zinc-blende InAs (F-43m), Nb on In's site, charge +1, 1 unpaired electron, no free-carrier scattering, 1e20 defects/cm³; r2SCAN + T-matrix and Boltzmann transport (remark: this method missed its lab check on dopants that give free carriers; the defect's scattering is probably a little low; leaves out scattering by the defect's spin or reorientation; the host's gap nearly or wholly closes in this functional; sensitive to a small gap between the defect's levels); defect contribution to the mean phonon scattering rate at 0.5 THz 0.14 ns⁻¹; defect contribution to the mean phonon scattering rate at 1 THz 5.7 ns⁻¹; defect contribution to the mean phonon scattering rate at 1.5 THz 43 ns⁻¹; defect contribution to the mean phonon scattering rate at 2 THz 55 ns⁻¹